| crystal | space group | system | theory | remark | result |
|---|---|---|---|---|---|
| the second intermediate in the aqueous cleavage of the Si-N bond of Si(SiH3)2(NH2)-NHSiH3 (a cluster model of silicon-rich nitride) by OH⁻ | - | 3 further explicit waters, etchant at 1 mol/L, associative path; at this point: adduct | B3LYP-D4/C-PCM | - | Si–N(leaving group) distance 1.749 Å; Si–O bond distance (new bond) 1.664 Å; angle between the newly bound group and the leaving group at the reaction center 122 ° |
| gaseous Co(MeCp)(chd) | - | name: (1,3-cyclohexadiene)(methylcyclopentadienyl)cobalt | ωB97M-V without VV10//ωB97X-D3(BJ) | - | molecular dipole moment 0.59 D |
| wurtzite AlN | P6$_{3}$mc | C$_\text{N}$–Ge$_\text{Al}$ center, charge -1, spin 1/2, about Cs symmetry, nucleus: C with 1 Ge at 1.91 Å and 3 Al at 1.93 to 1.95 Å, part of the defect, 1.91 Å from the atom with the most spin | r2SCAN on HSE06 geometries | this charge is never the stable one | Voronoi spin population of the atom 0.002 electrons |
| atomic H adsorbed on Mo(321) precovered with 7.2 CH3 per nm² | - | 1.11 nm² cell | rev-vdW-DF2 | the search may have missed a lower arrangement of the layer | net charge of the adsorbed species by Bader analysis -0.47 e; adsorption-induced work function change -0.02 eV; highest harmonic wavenumber of the adsorbate 1110 cm^-1 |
| amorphous In-Zn oxide (In:Zn = 1:3) | - | Zn atom (bonded to 4 O at 2.00 to 2.06 Å), defect-free, quenched sample 7 | LAK on r2SCAN geometries | such values missed their lab check; a learned potential made the glass | ⁶⁷Zn C_Q 33.9 MHz |
| amorphous In-Ga oxide (In:Ga = 1:5) | - | H atom (neighbours Ga at 1.58 Å (which has 3 O); nearest O at 2.62 and 2.67 Å; H at 2.23 Å) at an O vacancy holding two H (charge 0; as two H on metals; the missing O was bonded to 3 Ga; nearest metals Ga at 1.9 Å, Ga at 2.0 Å, Ga at 2.1 Å, Ga at 3.7 Å and Ga at 3.9 Å) | DFT-r2SCAN | such values missed their lab check, which had only other elements; a learned potential made the glass | C_Q(²H) 0.071 MHz; η (EFG) 0.13 |
| glassy MgSiO$_{3}$ | - | reaction Mg-O + NH3 → Mg-NH2 + H-O of one molecule with one Mg-O bond, one 1.88 Å bond taken as a low-product site, its attacked Mg bound to 4 O and its leaving O bound to 1 Si and 2 Mg at 118° and 119° to the bond | r2SCAN on r2SCAN+rVV10 geometries | not checked against measurements; a learned potential made the glass; other bonds change too; the search is unsure in glasses with a metal | reactant complex energy with respect to the isolated molecule and the empty glass -0.94 eV |
| Janus monolayer PbSnTe$_{2}$ of SnS type with Sn–Te in the top sublayer and Pb–Te in the bottom sublayer | - | in a form that is relaxed from a start with the two planes slid opposite ways, and the metals close together between the chalcogens, on the polar form's lattice | r2SCAN+rVV10 | not checked against measurements | total-energy difference E − E(polar) 318.57 meV per 4-atom cell |
| otherwise hydrogen-covered silicon (111) face | - | band of the rock of SiH3 bonded to Si (2 modes per cell) at the reacting site after the step SiH4(g) → SiH3* + H* (at two neighbouring top atoms (bare Si and bare Si)), in-plane cell area of 1.2 nm² | r2SCAN+rVV10 | not checked against measurements; the product may have lower forms | IR intensity per cell with the field normal to the surface 0.0 km/mol |
| SiClI$_{2}$* dissociation into SiI$_{2}$* and Cl* on the Si-terminated C49-TiSi$_{2}$(021) surface (a < c < b) | - | - | RPBE//rev-vdW-DF2 | the surface itself rearranges; an adsorbate has partly split | energy barrier for the surface reaction from the adsorbed initial state 0.62 eV |
| (11$\bar{2}$1)[1$\bar{1}$00] symmetric tilt boundary in hexagonal close-packed Ti | - | T = 0 K, tension along the boundary normal with fixed in-plane cell, 36-site bicrystal 5.1 Å wide at its narrowest, 13 Å boundary separation, cutoff 520 eV, ε referenced to the clean bicrystal's length | DFT-r2SCAN | a lower structure of the boundary may exist; the cell's two boundaries interact | bond length of the Ti–Ti neighbors most stretched under load at peak stress 3.93 Å; largest free-volume sphere radius at peak stress, measured to the nearest nucleus 2.2 Å; maximum transverse slip between neighbouring atoms at the ideal strength point 0.7 Å |
| silicon interstitial close to the SiO$_{2}$/Si$_{3}$N$_{4}$ interface | - | interface 2, 6.6 Å deep in a-Si$_{3}$N$_{4}$, charge +4 bonded to 4 N, charge -2 bonded to 1 H + 2 N + 1 Si | HISS | one site in one model; includes a wider rearrangement of the stack; the defect moves or rebonds away from this site; not converged with the cell's size; its depth differs with its charge; the same calculation in HSE06 missed its lab check | (0/-2) charge transition level above the VBM of amorphous Si$_{3}$N$_{4}$ 3.84 eV |
| hexagonal La$_{2}$O$_{3}$(0001) hydroxylated to 10.0 OH groups/nm² | - | C atom (in CH3AlCl; bonded to 3 H and Al) of the adsorbed product of the step O-H* + AlMe2Cl → O-AlMeCl* + CH4, adsorption density 0.83 nm⁻² | r2SCAN on r2SCAN+rVV10 geometries | one of several forms of this termination; the surface is metastable, as it has a lower form; the product may have lower forms; a little less sure, as it converged slowly | final-state Bader charge of C, including the core-hole charge -1.35 e; extra electrons in the adsorbate's Bader volumes with the core hole relative to the ground state (overestimate of charge transfer) 0.12 |
| diffusion of the Si vacancy along the Σ9 (221)[1-10] symmetric tilt grain boundary in fluorite CoSi2 | - | - | DFT-r2SCAN | not checked against measurements | energy barrier to migration along [1$\bar{1}$0] 1.60 eV; energy barrier to migration along [11$\bar{4}$] 2.05 eV; excess migration barrier over bulk for the easiest direction -0.31 eV; migration barrier in the easiest direction minus the bulk's, plus the segregation energy -1.68 eV |
| rearranged form of amorphous Al2O3 with OH, after adsorbing 3.6 HF per nm² | - | removal of one surface atom as H2O(g), 1.11 nm² cell | RPBE//r2SCAN+rVV10 | not checked against measurements; a rebuilt layer, which a real surface needn't reach; an upper bound; one patch of a glass that a learned potential made | energy of removal at the most favourable site found, using surface ligands where any are needed 0.50 eV |
| amorphous In-Ga-Zn oxide (In:Ga:Zn = 2:3:1) | - | O atom (bonded to 3 Ga; 3.71 Å from the defect) at interstitial H (charge -1; as H on metal; nearest metals In at 1.9 Å, In at 2.0 Å, Ga at 3.0 Å, Ga at 3.2 Å and In at 3.4 Å) | LAK on r2SCAN geometries | such values missed their lab check; a learned potential made the glass; the structure isn't a minimum in HSE06; usually not the lowest form at this charge | ¹⁷O QCC (C_Q) 5.88 MHz |